DFT results

| Formula | Space group | Case | Method | Theoretical widest gap in the density of states around EF [eV] | Theoretical HOMO-LUMO gap [eV] |
|---|---|---|---|---|---|
| ScPb2TaO6 | #25 | substitutional Sn impurity at the Pb site (Sn_Pb), 1 of 8 replaced | HSE03 | 3.089 | 3.089 |